Crystal & Space group & Case & Functional & Remark & Result \\
\hline
Al & Fm-3m, #225 & lead replacing aluminum at the intrinsic stacking fault on the (111) plane & r²SCAN (VASP) & not checked against measurements & segregation energy (on the site nearest the fault plane, negative if bound) -0.121 eV \\
Si & P63/mmc & I1 stacking fault on (0001), repeated every 48 Å & DFT-r2SCAN & not checked against measurements; a shift away from the gap comes only from the repetition & calculated band gap narrowing -0.014 eV; valence band edge relative to the perfect crystal's -0.013 eV; conduction band edge relative to the perfect crystal's 0.000 eV \\
isolated neutral Mg–Cd diatomic system & - & lowest-energy state found, with respect to the isolated atoms & scalar-relativistic Hartree-Fock & not checked against measurements & interaction energy (3 Å apart) 0.373 eV \\
amorphous In-Zn-O with In:Zn = 1:2 & - & Zn atom (bonded to 4 O; 3.78 Å from the defect) at an O vacancy holding two H (charge 0; as two H on metals; the missing O was bonded to 2 In and 2 Zn; nearest metals Zn at 1.9 Å, In at 2.1 Å, In at 2.2 Å, Zn at 3.0 Å and Zn at 3.3 Å) & LAK on r²SCAN geometries & such values missed their lab check; a learned potential made the glass & quadrupole coupling C_Q of ⁶⁷Zn 19.7 MHz \\